First-principles data

optB88-vdW run on AlFeSr2O6 [P4/mmm, #123] finished: density of states within about 0.4 eV of the Fermi level = 0.328 states/eV per atom, spin polarisation near the Fermi level = -11.53 %, largest spin moment on one atom = 2.453 μB
r2SCAN run on LaSb2 [P21/c, #14], (010) surface plane, 7.3 Å film finished: work function = 3.62 eV
r2SCAN+SOC run on Au3Ir2Hf3 [P-62m, #189] (remark: doubtful) finished: density of states within about 0.4 eV of the Fermi level = 0.452 states/eV per atom
PET-MAD-S 1.6 (machine-learned potential) run on ZrGe [Pnma], (001) surface, 10.7 Å film finished: surface energy = 1.38 J/m²